We ran DFT-PBEsol on a tungsten atom occupying a cadmium lattice site in CdIn2O4 [I41/amd, tetragonal] (1 out of 4) (remark: doubtful) and found that its net spin magnetisation per cell is 0.441 μ_B.

We ran r²SCAN+D3(BJ)-ATM+SOC on a neutral scandium monovacancy (12-fold site) in Sc8Te [P-62m, hexagonal] (Sc-rich case, periodic cell with 27 atoms) (remark: doubtful: it includes the strain energy of another functional's geometry) and found that its formation energy is 2.1 eV.

We ran DFT-PBEsol on RhNi4Al5 [P4/mmm, tetragonal] and found that its incompressibility is 180 GPa.

We ran DFT-PBEsol on a (100)-oriented Sc5PSe4 surface [I4/m, tetragonal] (film thickness 12.8 Å) and found that its specific surface energy is 1.0 J m⁻².

We ran GW (G0W0@HSE06) on a titanium atom occupying a strontium lattice site in orthorhombic perovskite SrHfO3 [Pnma, orthorhombic] (1 out of 8) and found that its theoretical electronic gap between occupied and empty levels is 3.018 eV.

When the (100) surface of Zr2InAl [I-4m2] (4.1 Å film) is calculated with HSE12s, the theoretical energy gap is 0.0 eV.

When a (11-20)-oriented MAX-phase Nb2GaC surface (film thickness 6.2 Å) is calculated with DFT-PBEsol, the specific surface energy is 2.7 J m⁻².

We ran rVV10 on Se substituting for I in CaI2 [R-3m] (1 in 24) (remark: doubtful: differences from other cells or methods may come from unequal k-meshes, smearings or other settings) and found that its largest on-site spin moment is 0.557 μ_B.

We ran DFT-PBEsol on a (100)-oriented Pt5Cu4 surface [I4/mmm, tetragonal] (film thickness 12.1 Å) and found that its work function φ is 5.0 eV.

When a (001)-oriented Sr4O3F2 surface [C2/m, monoclinic] (film thickness 15.3 Å) is calculated with HSE12, the EA is 0.9 eV.

We ran r²SCAN+rVV10 on a (110)-oriented Ru2CoNi2Al5 surface [P4mm, tetragonal] (film thickness 6.2 Å) (remark: doubtful: it includes the strain energy of another functional's geometry) and found that its specific surface energy is 2.4 J m⁻².

We ran DFT-HSE06 on a (100)-oriented MgHg2S3 surface [Cmc21, orthorhombic] (film thickness 18.4 Å) and found that its theoretical minimum direct band gap is 2.085 eV.

We ran DFT-HSE06 on a zinc atom occupying a copper lattice site in chalcopyrite CuInSe2 (1 out of 10) and found that its theoretical largest E_g near the Fermi energy is 0.649 eV and its theoretical electronic gap between occupied and empty levels is 0.000 eV. Experiment gives undoped CuInSe2 (I-42d) a band gap of 1.0 eV.

We ran r²SCAN+SOC on TiW3 [Immm, orthorhombic] and found that its N(E) within ~0.2 eV of E_F is 0.725 states/eV per atom and its mean carrier speed at the Fermi energy is 4.156 10⁵ m/s.

We ran LAK on RhNiZn2 [Fm-3m, cubic] and found that its N(E) within ~0.4 eV of E_F is 0.351 states/eV per atom.

We ran LAK on neutral antisite niobium on the tungsten sublattice (next to 4 V and 4 W) in NbVW2 [F-43m, cubic] (32-atom supercell) and found that its N(E) within ~0.4 eV of E_F is 0.906 states/eV per atom.